Simulation summary

(101) face of alpha-cristobalite SiO2 carrying 4.9 hydroxyls per square nanometre as single silanols, O atom (in C10H10O3Y; bonded to O and C; one of 2 alike) of the adsorbed product of the step O-Y(C5H5)2* + O3 → O-Y(C5H5)(C5H5O3)* (earlier: YCp3 binds at O-H and loses Cp as CpH), coverage 0.61 × 10¹⁴ cm⁻² | PBEsol ΔSCF on r²SCAN+rVV10 geometries (remark: not checked against measurements; the product may have lower forms; less sure, as electrons probably drifted into a level that the hole pulls down) | O 1s core-electron binding energy shift (ΔCEBE) relative to O bound to O in an isolated O3 molecule: -2.94 eV
clean C54-TiSi2(001), O atom (bonded to C, and to Si and Ti of the surface) of intact adsorbed HCHO, coverage 0.64 × 10¹⁴ cm⁻² | r²SCAN ΔSCF on r²SCAN+rVV10 geometries (remark: not checked against measurements; the thin slab distorts; the surface is metastable, as it has a lower form) | ΔBE(O 1s) vs. O bonded to C in HCHO(g) (adsorbate-free surface work function Φ added): -3.72 eV | O 1s BE shift, initial-state part (adsorbate-free surface WF added, reference: O bonded to C in gas-phase HCHO): 0.37 eV | O 1s BE shift due to final-state effects, referenced to O bound to C in HCHO vapor (WF of the adsorbate-free surface added to the BE): -4.09 eV
GaN(1-100) with an overlayer of SiO2, O atom (bonded to 2 Si at 1.63 to 1.64 Å with an angle of 140°; 4.7 Å from the defect's centre; 5.3 Å into the amorphous SiO2 from the interface) at an O vacancy (charge 0; 4.3 Å into the amorphous SiO2 from the interface) in a stack | r²SCAN ΔSCF on HSE06 geometries (remark: atoms' shifts narrowly missed their lab check; one small model of the interface) | core-level shift (CLS) of O 1s from its mean binding energy inside the pristine (defect-free) amorphous SiO2: -0.12 eV
amorphous InZnO_x (In/Zn = 5/1), O atom (neighbours Zn at 1.98 Å (which has 4 O), In at 2.22 Å (5 O), In at 2.27 Å (6 O), In at 2.29 Å (5 O); 2.83 Å from the defect) at interstitial H (charge -1; as H on metal; nearest metals In at 1.7 Å, In at 2.5 Å, In at 3.1 Å, In at 3.3 Å and In at 3.4 Å) | LAK ΔSCF on r²SCAN geometries (remark: not checked against measurements; a learned potential made the glass; usually not the lowest form at this charge; includes a lasting rearrangement of the glass; without the cell's charged background, about 0.2 eV higher per unit of positive charge) | O 1s core-level binding energy shift relative to the O average in the defect-free film: -0.02 eV
Al2O3 on 4H-SiC(0001), O atom (bonded to 1 C at 1.49 Å and 2 Al at 1.75 to 2.17 Å; 2.1 Å from the defect's centre; 0.6 Å into the amorphous Al2O3 from the interface at the C face (000-1) of 4H-SiC) at an O vacancy (charge +2; 1.8 Å into the amorphous Al2O3 from the interface at the C face (000-1) of 4H-SiC) in a stack | r²SCAN ΔSCF on HSE06 geometries (remark: atoms' shifts narrowly missed their lab check; one small model of the interface; includes a wider rearrangement of the stack; atoms move off their sites) | core-level shift (CLS) of O 1s from its mean binding energy inside the pristine (defect-free) amorphous Al2O3: 0.88 eV
amorphous InGaO_x (In/Ga = 1/5), O atom (of a hydroxyl; neighbours Ga at 1.96 Å (which has 5 O), Ga at 2.20 Å (6 O), In at 2.34 Å (4 O); H at 0.970 Å; 0.97 Å from the defect) at interstitial H (charge -1; as a hydroxyl; nearest metals Ga at 2.3 Å, Ga at 2.7 Å, Ga at 2.7 Å, Ga at 2.7 Å and In at 2.8 Å) | HSE06 ΔSCF on r²SCAN geometries (remark: a learned potential made the glass; metals trap two of the electrons, and in HSE06 such forms are almost never as stable as charge +1; includes a lasting rearrangement of the glass; without the cell's charged background, about 0.2 eV higher per unit of positive charge) | O 1s core-level binding energy shift relative to the O average in the defect-free film: 1.00 eV
amorphous InZnO_x (In/Zn = 2/1), O atom (neighbours In at 2.09 Å (which has 5 O), In at 2.15 Å (6 O), In at 2.18 Å (5 O), In at 2.31 Å (6 O); 2.48 Å from the defect) at an O vacancy (charge +2; the missing O was bonded to 4 In; nearest metals In at 2.1 Å, In at 2.3 Å, In at 2.5 Å, In at 2.6 Å and In at 3.3 Å) | HSE06 ΔSCF on r²SCAN geometries (remark: not checked against measurements; a learned potential made the glass; without the cell's charged background, about 0.2 eV higher per unit of positive charge) | O 1s core-level binding energy shift relative to the O average in the defect-free film: 0.15 eV
Si(001) with a SiO2 interlayer under HfO2 (model 2), O atom (bonded to 2 Si at 1.63 to 1.64 Å with an angle of 151°; 2.0 Å from the defect's centre; 0.1 Å into the Si from the Si/SiO2 interface at the channel's lower face) at a Si dangling bond (backed by two Si and one O) with added F (charge 0; at the Si/SiO2 interface at the channel's lower face) in a stack | HSE06 ΔSCF (remark: atoms' shifts narrowly missed their lab check; one small model of the interface) | change in the same atom's O 1s binding energy on introducing the defect: 0.16 eV
W(110)/m-HfO2(010)/W(110) stack with 5.6 extra O atoms per nm², O atom (bonded to 3 W at 2.01 to 2.19 Å; 3.2 Å from the defect's centre; 1.1 Å outside the electrode's outer plane) at La on Hf's site (2.7 Å into the monoclinic HfO2(010) from the electrode's outer plane) in a stack | PBEsol ΔSCF on r²SCAN geometries (remark: atoms' shifts narrowly missed their lab check; one small model of the interface; includes a wider rearrangement of the stack; atoms move off their sites) | change in the same atom's O 1s binding energy on introducing the defect: 0.24 eV | O 1s binding-energy shift excluding final-state screening, vs. the same atom with no defect: 0.82 eV | final-state component of the O 1s CLS vs. the same atom in the defect-free cell: -0.58 eV
amorphous GaZnO_x (Ga/Zn = 2/1), O atom (neighbours Ga at 1.92 Å (which has 5 O), Ga at 1.94 Å (3 O), Zn at 2.02 Å (4 O), Zn at 2.05 Å (4 O); 2.94 Å from the defect) at an O vacancy holding one H (charge +1; as H on metal; the missing O was bonded to 2 Ga and 2 Zn; nearest metals Ga at 2.2 Å, Zn at 2.4 Å, Ga at 2.4 Å, Zn at 2.6 Å and Ga at 3.5 Å) | HSE06 ΔSCF on r²SCAN geometries (remark: not checked against measurements; a learned potential made the glass; without the cell's charged background, about 0.2 eV higher per unit of positive charge) | O 1s core-level binding energy shift relative to the O average in the defect-free film: -0.02 eV
pristine hexagonal La2O3(0001), O atom (in C5H7O2; bonded to C, and to 3 La of the surface) of reacted acetylacetone (enol) (split into C5H7O2 (on La) and H (on O)), coverage 0.83 × 10¹⁴ cm⁻² | PBEsol ΔSCF on r²SCAN+rVV10 geometries (remark: its lab check passed, but had no case like this; the substrate's O line converged slowly; other products may be lower; a little less sure, as it converged slowly) | O 1s CLS relative to the substrate component: 2.77 eV
Al2O3 (amorphous) on Ga2O3(-201) (β phase), O atom (bonded to 1 H at 0.96 Å and 3 Ga at 2.02 to 2.10 Å; bonded to the added H; 1.4 Å into the β-Ga2O3 from the interface) at an O vacancy with added 2 H (charge +2; 0.6 Å into the amorphous Al2O3 from the interface) in a stack | r²SCAN ΔSCF on HSE06 geometries (remark: atoms' shifts narrowly missed their lab check; one small model of the interface; the glass has partly ordered; atoms move off their sites) | core-level O 1s binding-energy shift relative to the mean line inside the β-Ga2O3 without the defect: 1.99 eV
cubic Y2O3 in Ia-3, Ge(Y)-V(O) pair, charge -3, on the Y site with 6 O at 2.25 to 2.33 Å, atom: O with 1 Ge at 1.94 Å and 3 Y at 2.20 to 2.30 Å, 1.9 Å from the defect | HSE06 ΔSCF on r²SCAN geometries (remark: such values missed their lab check) | EB(O 1s) − EB(O 1s, perfect crystal): -0.63 eV
SiO2 on Si(001) (model 3), O atom (bonded to 2 Si at 1.60 Å with an angle of 156°; 3.2 Å from the defect's centre; 4.6 Å into the amorphous SiO2 from the other interface) at an O dangling bond (backed by one Si) with Cl in place of the O (charge 0; 5.5 Å into the amorphous SiO2 from the interface) in a stack | HSE06 ΔSCF (remark: atoms' shifts narrowly missed their lab check; one small model of the interface) | core-level shift (CLS) of O 1s from its mean binding energy inside the pristine (defect-free) amorphous SiO2: -0.13 eV
amorphous In-Ga-Zn oxide (In:Ga:Zn = 1:1:4), O atom (neighbours Zn at 1.97 Å (which has 3 O), Zn at 1.99 Å (4 O), In at 2.12 Å (6 O), Zn at 2.15 Å (4 O); H at 2.24 Å; 2.04 Å from the defect) at an O vacancy with one H 4.2 Å away (charge -1; as H on metal; the missing O was bonded to 4 Zn; the metals nearest to the vacant site are Zn at 1.5 Å, Zn at 1.7 Å, In at 2.1 Å, Zn at 2.7 Å and Zn at 3.3 Å) | r²SCAN ΔSCF (remark: not checked against measurements; a learned potential made the glass; it may ionize in a larger cell; metals trap two of the electrons, and in HSE06 such forms are almost never as stable as charge +1; without the cell's charged background, about 0.2 eV higher per unit of positive charge) | O 1s core-level binding energy shift relative to the O average in the defect-free film: -0.83 eV
HfSiO4 in I41/amd, Al(Si)-H(i) pair, charge 0, atom: O with 1 H at 0.99 Å, 1 Al at 1.80 Å and 2 Hf at 2.20 to 2.40 Å, 1.0 Å from the defect | r²SCAN ΔSCF (remark: such values missed their lab check) | EB(O 1s) − EB(O 1s, perfect crystal): 1.73 eV | O 1s initial-state CLS vs. defect-free bulk: 1.28 eV | ΔEB(O 1s) due to final-state effects (vs. the pristine host): 0.45 eV
SiO2 film on Si3N4, O atom (bonded to 3 Si at 1.76 to 1.83 Å; 4.3 Å from the defect's centre; 1.6 Å into the amorphous SiO2 from the interface) at an O vacancy (charge +2; 0.2 Å into the amorphous SiO2 from the interface) in a stack | HSE06 ΔSCF (remark: atoms' shifts narrowly missed their lab check; one small model of the interface; the defect has rebonded away from its first site) | core-level shift (CLS) of O 1s from its mean binding energy inside the pristine (defect-free) amorphous SiO2: 2.45 eV
nitrogen-containing SiO2 on the ±(0001) surfaces of 4H-SiC, O atom (bonded to 2 Si at 1.61 to 1.62 Å with an angle of 136°; 2.2 Å from the defect's centre; 2.2 Å into the amorphous SiO2 from the interface at the C face (000-1) of 4H-SiC) at an O vacancy (charge 0; 3.4 Å into the amorphous SiO2 from the interface at the C face (000-1) of 4H-SiC) in a stack | PBEsol ΔSCF on HSE06 geometries (remark: atoms' shifts narrowly missed their lab check; one small model of the interface) | core-level shift (CLS) of O 1s from its mean binding energy inside the pristine (defect-free) amorphous SiO2: -0.33 eV | ΔE_init(O 1s) relative to the mean binding energy inside defect-free a-SiO2: -0.05 eV | O 1s CLS, screening part (ref. mean line inside defect-free a-SiO2): -0.28 eV
amorphous Al2O3 on amorphous InGaZnO4, O atom (bonded to 1 W at 1.78 Å and 2 Zn at 2.07 to 2.30 Å; bonded to the added W; 5.3 Å into the amorphous InGaZnO4 from the interface) at W on Ga's site with added H (charge +4; 6.7 Å into the amorphous InGaZnO4 from the interface) in a stack | HSE06 ΔSCF (remark: atoms' shifts narrowly missed their lab check; one small model of the interface; includes a wider rearrangement of the stack) | core-level shift (CLS) of O 1s from its mean binding energy inside the pristine (defect-free) amorphous InGaZnO4: 1.39 eV
Al2O3 on GaN(0001), O atom (bonded to 4 Ga at 1.97 to 2.19 Å; 0.1 Å from the defect's centre; 1.5 Å into the GaN from the interface at the Ga face (0001) of GaN) at an N vacancy (charge +1; 1.5 Å into the GaN from the interface at the Ga face (0001) of GaN) in a stack | PBEsol ΔSCF on HSE06 geometries (remark: atoms' shifts narrowly missed their lab check; one small model of the interface; the glass has partly ordered; includes a wider rearrangement of the stack; atoms move off their sites) | change in the same atom's O 1s binding energy on introducing the defect: 0.40 eV | O 1s binding-energy shift excluding final-state screening, vs. the same atom with no defect: 1.50 eV | final-state component of the O 1s CLS vs. the same atom in the defect-free cell: -1.10 eV
a-Al2O3 between two Mo(110) contacts (6.2 extra O/nm²), O atom (bonded to 1 Al at 1.76 Å and 2 Mo at 2.06 to 2.10 Å; 3.6 Å from the defect's centre; 1.9 Å into the amorphous Al2O3 from the electrode's outer plane) at interstitial C (in the electrode's outer plane) in a stack | LAK ΔSCF on r²SCAN geometries (remark: atoms' shifts narrowly missed their lab check; one small model of the interface; the stack has a lower, rebuilt form; includes a wider rearrangement of the stack) | change in the same atom's O 1s binding energy on introducing the defect: -0.66 eV
amorphous 5:1:6 indium-gallium-zinc oxide, O atom (of a hydroxyl; neighbours In at 2.23 Å (which has 6 O), In at 2.30 Å (6 O), In at 2.48 Å (6 O); H at 0.974 Å; 0.97 Å from the defect) at interstitial H (charge +1; as a hydroxyl; nearest metals In at 2.6 Å, Zn at 2.7 Å, In at 2.8 Å, In at 2.8 Å and Ga at 2.9 Å) | r²SCAN ΔSCF (remark: a learned potential made the glass; without the cell's charged background, about 0.2 eV higher per unit of positive charge) | O 1s core-level binding energy shift relative to the O average in the defect-free film: 1.47 eV
o-Hf0.5Zr0.5O2(100) on a-SiO2, O atom (bonded to 1 Si at 1.61 Å, 1 Zr at 2.17 Å and 1 Hf at 2.49 Å; 2.9 Å from the defect's centre; 0.2 Å into the amorphous SiO2 from the interface) at an O vacancy with added Cl (charge 0; spin moment 1 μB; 0.6 Å into the orthorhombic Hf0.5Zr0.5O2 from the interface) in a stack | r²SCAN ΔSCF on HSE06 geometries (remark: atoms' shifts narrowly missed their lab check; one small model of the interface; the alloy is an ordered stand-in; the mean of any spin-split line) | change in the same atom's O 1s binding energy on introducing the defect: -0.25 eV
rutile GeO2 in P42/mnm, Ni on Ge's site, charge 0, atom: O with 1 Ni at 1.87 Å and 2 Ge at 1.87 to 1.91 Å, 1.9 Å from the defect | r²SCAN ΔSCF (remark: such values missed their lab check) | EB(O 1s) − EB(O 1s, perfect crystal): -0.36 eV | O 1s initial-state CLS vs. defect-free bulk: 0.18 eV | ΔEB(O 1s) due to final-state effects (vs. the pristine host): -0.54 eV
amorphous InGaO_x (In/Ga = 1/1), O atom (neighbours In at 2.22 Å (which has 5 O), In at 2.24 Å (5 O), Ga at 2.24 Å (5 O), In at 2.30 Å (5 O); 2.42 Å from the defect) at an O vacancy (charge +2; the missing O was bonded to 2 In and 1 Ga; nearest metals In at 1.9 Å, In at 2.3 Å, Ga at 2.6 Å, Ga at 3.1 Å and In at 3.2 Å) | HSE06 ΔSCF on r²SCAN geometries (remark: not checked against measurements; a learned potential made the glass; without the cell's charged background, about 0.2 eV higher per unit of positive charge) | O 1s core-level binding energy shift relative to the O average in the defect-free film: 0.00 eV
Al2O3/Ge(001) stack, O atom (bonded to 3 Al at 1.70 to 1.87 Å; 2.5 Å from the defect's centre; 3.1 Å into the amorphous Al2O3 from the interface) at an O vacancy (charge 0; 3.5 Å into the amorphous Al2O3 from the interface) in a stack | r²SCAN ΔSCF on HSE06 geometries (remark: atoms' shifts narrowly missed their lab check; one small model of the interface) | change in the same atom's O 1s binding energy on introducing the defect: 0.40 eV
amorphous In-Ga-Zn oxide (In:Ga:Zn = 1:3:6), O atom (neighbours Ga at 1.86 Å (which has 4 O), Ga at 1.88 Å (4 O), Zn at 1.90 Å (4 O)), defect-free, quenched sample 5 | LAK ΔSCF on r²SCAN geometries (remark: not checked against measurements; a learned potential made the glass) | O 1s core-level binding energy shift relative to the O average in the defect-free film: 0.68 eV
bare Cu(111), O atom (bonded to 3 Cu of the surface) of the adsorbed product of the step MoO2Cl2 → MoOCl2* + O*, coverage 1.14 per nm² | RPBE ΔSCF on r²SCAN+rVV10 geometries (remark: not checked against measurements; not fully relaxed in its magnetic state; the product may have lower forms) | ΔBE(O 1s) vs. O bonded to Mo in MoO2Cl2(g) (adsorbate-free surface work function Φ added): -4.80 eV
monoclinic ZrO2 in P21/c, Ca on Zr's site next to F on O's site, charge -1, on the O site with 3 Zr at 2.05 to 2.16 Å, atom: O with 2 Zr at 1.96 to 2.07 Å and 1 Ca at 2.20 Å, 2.2 Å from the defect | r²SCAN ΔSCF (remark: such values missed their lab check) | O 1s BE shift referenced to the same crystallographic site in the pristine host: -0.60 eV | O 1s XPS chemical shift vs. the mean of all oxygen sites in the defect-free crystal: -0.82 eV | O 1s initial-state CLS vs. the equivalent site in defect-free bulk: -0.65 eV | final-state contribution to the O 1s core-level shift relative to the same site in the perfect crystal: 0.05 eV
amorphous GaZnO_x (Ga/Zn = 5/1), O atom (neighbours Ga at 1.82 Å (which has 4 O), Ga at 1.84 Å (3 O), Ga at 1.88 Å (5 O); 2.59 Å from the defect) at an O vacancy holding two H (charge 0; as two H on metals; the missing O was bonded to 3 Ga; nearest metals Ga at 1.7 Å, Ga at 1.9 Å, Ga at 2.3 Å, Ga at 3.3 Å and Ga at 3.4 Å) | r²SCAN ΔSCF (remark: not checked against measurements; a learned potential made the glass) | O 1s core-level binding energy shift relative to the O average in the defect-free film: 0.04 eV
amorphous In2O3, O atom (neighbours In at 2.00 Å (which has 5 O), In at 2.08 Å (6 O), In at 2.11 Å (5 O)), sample 7, generated by quenching, no defect introduced | r²SCAN ΔSCF (remark: not checked against measurements; a learned potential made the glass) | O 1s core-level binding energy shift relative to the O average in the defect-free film: -0.54 eV
bare Ti(0001), O atom (in C3H7O; bonded to C, and to 3 Ti of the surface) of reacted iPrOH (split into C3H7O (on Ti) and H (on Ti)), coverage 0.84 per nm² | r²SCAN ΔSCF on r²SCAN+rVV10 geometries (remark: not checked against measurements; other products may be lower) | core-level O 1s binding-energy shift (relative to O bonded to H and C in gaseous iPrOH, after adding the adsorbate-free surface's work function): -1.71 eV | initial-state part of the O 1s shift (relative to O bonded to H and C in gaseous iPrOH, after adding the adsorbate-free surface's work function): 2.23 eV | final-state (screening) part of the O 1s shift (relative to O bonded to H and C in gaseous iPrOH, after adding the adsorbate-free surface's work function): -3.94 eV